Simulation summary

crystal	symmetry	system	method	remark	result
ZnWO3F2	Cmcm	-	DFT (r2SCAN)	-	electric field gradient (EFG) V_zz at fluorine nuclei -6.92 ×10²¹ V/m²; quadrupole asymmetry parameter for fluorine 0.78
rhombohedral chromium gallium carbide	No. 166	-	DFT (r2SCAN)	-	g(E_F) 0.42 per eV per atom
TmAlS3	Ama2	-	r²SCAN+rVV10 shifted to the HSE06 gap	-	n (E ∥ a, λ = 589 nm) 2.30; refractive index for 589 nm light polarised parallel to the b-axis 2.21; real part of the refractive index for E ∥ c at 589 nm 2.30
monoclinic BeNa2O4Si	No. 14	-	r²SCAN with spin–orbit coupling	-	valence-band spin splitting 0.00 meV; valence-band linear Rashba/Dresselhaus spin-splitting coefficient 0.00 eV Å; spin-splitting energy ΔE (CB) 0.00 meV; spin-splitting coefficient α for conduction electrons 0.00 eV Å
tetragonal CrMoTa6	No. 139	-	DFT (r2SCAN)	-	spectral width of the hyperbolic regime 0.00 eV; average imaginary part of the interband relative permittivity (800–2500 nm) 28
Li8OsO6	P-1	-	DFT (r2SCAN)	-	ΔE_f -1.83 eV/atom
monoclinic MgSe3Zn2	No. 9	-	GW (G0W0@r²SCAN)	-	computed bandgap energy 3.26 eV
monoclinic CaCmV2O6	No. 7	-	r²SCAN+U shifted to the HSE06 gap	-	computed absorption onset energy minus bandgap 0.15 eV; energy at which direct absorption first reaches 10 per micrometre 1.90 eV; direct optical absorption coefficient α at λ = 589 nm 53 per μm; ideal solar cell efficiency for a 0.5 μm thick absorber with direct absorption only 23.1 %
SmNiSb2	P4/nmm	-	DFT (r2SCAN)	-	g(E_F) 0.57 per eV per atom
hexagonal AgGa3Ge2Y3	No. 189	-	DFT (r2SCAN)	-	unscreened Drude plasma frequency ħω_p 3.50 eV; lowest of the three principal unscreened plasma energies 3.31 eV; lowest-energy plasmon 14.56 eV; percentage of solar radiation absorbed by an opaque slab 42 %; luminous transmittance T_lum for a 10 nm thin film 18 %; spectral width of the hyperbolic regime 0.00 eV
CaPt2AlSi	I-4m2	-	DFT (r2SCAN)	-	spectral width of the hyperbolic regime 0.00 eV; average imaginary part of the interband relative permittivity (800–2500 nm) 37
orthorhombic Ca2Cu2Mg3	No. 65	-	DFT (r2SCAN)	metallic, and in good metals electrons carry most of the heat	K/G 2.05; longitudinal speed of sound 4.70 km s⁻¹; transverse acoustic velocity 2.56 km s⁻¹; average elastic wave velocity v_m 2.85 km s⁻¹; Debye temperature T_D 297 K; amorphous limit of the lattice thermal conductivity 0.67 W/m-K
orthorhombic AsHfTa	No. 62	-	DFT (r2SCAN)	-	avg. Bader vol. (Hf) 15.1 Å^3; avg. Bader vol. (Ta) 17.7 Å^3; avg. Bader vol. (As) 20.5 Å^3
hexagonal AlPdPt	No. 194	-	DFT (r2SCAN)	-	electric field gradient (EFG) V_zz at palladium nuclei 4.57 ×10²¹ V/m²; quadrupole asymmetry parameter for palladium 0.00; absolute value of eQV_zz/h at the palladium nucleus 72.9 MHz; position of the highest-frequency peak in the palladium NQR spectrum 21.9 MHz; electric field gradient (EFG) V_zz at aluminum nuclei 2.66 ×10²¹ V/m²; quadrupole asymmetry parameter for aluminum 0.00
monoclinic Br6PaSc	No. 12	-	r²SCAN+rVV10	-	nearest-neighbour Sc–Br distance 2.69 Å; nearest-neighbour Pa–Br distance 2.84 Å
monoclinic K2O6Pu	No. 12	-	DFT (r2SCAN)	-	effective hole mass along the crystallographic c axis 1.1 m_0; hole effective mass along the b axis 28 m_0
monoclinic CuF5Sr	No. 15	-	DFT (r2SCAN)	-	largest magnetic moment from the spin density integrated over an atomic sphere 1.19 μ_B; energy by which the best altermagnetic configuration is favored over the best non-altermagnetic one -48 meV per magnetic atom
rhombohedral AuBa2BrO2	No. 166	-	r²SCAN+rVV10 shifted to the HSE06 gap	-	ordinary refractive index at 589 nm 1.97; real part of the refractive index for E ∥ c at 589 nm 1.99
orthorhombic GaIr5Nb4	No. 47	Ir-193 Mossbauer data	DFT (r2SCAN)	-	average Mössbauer isomer shift (IS) referenced to iridium metal 0.80 mm/s
hexagonal LuNiP	No. 194	-	DFT (r2SCAN)	-	ΔE_f -1.29 eV/atom
monoclinic AsFO4Ti	No. 15	-	DFT (r2SCAN)	-	O 2p orbital occupancy per atom 4.9; centre of gravity of the occupied O 2p states with respect to the top of the valence band -2.17 eV; F 2p orbital occupancy per atom 5.5; centre of gravity of the occupied F 2p states with respect to the top of the valence band -3.93 eV
cubic AlAuPdZn	No. 216	-	DFT (r2SCAN)	-	imaginary part of the interband dielectric function at 0.5 eV 33; imaginary part of the interband dielectric function at 0.75 eV 7.5; imaginary part of the interband dielectric function at 1 eV 2.8; imaginary part of the interband dielectric function at 1.25 eV 1.4; imaginary part of the interband dielectric function at 1.5 eV 0.81; imaginary part of the interband dielectric function at 2 eV 0.39
tetragonal Ag9In2Sn	No. 123	-	DFT (r2SCAN)	-	volume per atom 18.5 Å³ per atom
monoclinic CLa6P2S3	No. 12	-	r²SCAN+rVV10	-	La 5d orbital occupancy per atom 1.9; La 4f orbital occupancy per atom 0.2; lanthanum 4f band centre (filled states only, Fermi level at zero) -2.34 eV; C 2p orbital occupancy per atom 3.2; carbon 2p band centre (filled states only, Fermi level at zero) -1.28 eV; P 3p orbital occupancy per atom 3.8
tetragonal Cu2GdO2TbTe2	No. 99	-	r²SCAN shifted to the HSE06 gap	4f levels left out	computed absorption onset energy minus bandgap 0.19 eV; energy at which direct absorption first reaches 10 per micrometre 3.24 eV; direct optical absorption coefficient α at λ = 589 nm 0.00 per μm; ideal solar cell efficiency for a 0.5 μm thick absorber with direct absorption only 14.4 %
rhombohedral AgAu6Sn8	No. 148	-	DFT (r2SCAN)	-	volume per atom 24.1 Å³ per atom
Cs5PaF9	Cmc21	-	DFT (r2SCAN)	-	magnetic polarization J 0.034 T
tetragonal CeCmV2O8	No. 119	-	r²SCAN+U	-	Ce 5d orbital occupancy per atom 1.1; centre of gravity of the occupied Ce 5d states with respect to the top of the valence band -5.47 eV; Ce 4f orbital occupancy per atom 1.2; centre of gravity of the occupied Ce 4f states with respect to the top of the valence band -0.39 eV; Cm 6d PDOS per atom integrated over occupied states 1.1; mean energy of filled Cm 6d states referenced to the top of the valence band -5.46 eV
triclinic cobalt(III) sulfate	No. 2	-	hybrid DFT (HSE06)	-	maximum magnitude of the atomic-sphere moment μ(Co) 3.14 μ_B; maximum magnitude of the atomic-sphere moment μ(O) 0.11 μ_B
trigonal BiO8P2Rb3	No. 164	-	hybrid DFT (HSE06)	-	computed bandgap energy 5.23 eV
monoclinic AlInSe2	No. 15	-	r²SCAN+rVV10	-	avg. Bader vol. (In) 26.7 Å^3; avg. Bader vol. (Al) 6.1 Å^3; avg. Bader vol. (Se) 35.9 Å^3
hexagonal AuPdSb2Sr2	No. 187	-	r²SCAN+rVV10	-	nearest-neighbour Au–Sb distance 2.65 Å; nearest-neighbour Pd–Sb distance 2.65 Å; nearest-neighbour Sr–Pd distance 3.43 Å